Task: estimate the ωB97M-V/SMD//B3LYP-D4 with no outer waters result for [HfF4(OH)2]²⁻ dissolved in water (octahedral coordination, spin singlet).
Answer: Hf–F Wiberg bond index 0.56 and Hf-OH bond order (Wiberg) 0.69

Q: What does ωB97M-V/SMD//B3LYP-D4 with no outer waters give for aqueous [HfF2(OH)2(H2O)2] (distorted octahedral, singlet)?
A: The Hf–F Wiberg bond index is 0.62, the Hf-OH bond order (Wiberg) is 0.87 and the Wiberg index of the hafnium–water bond is 0.30.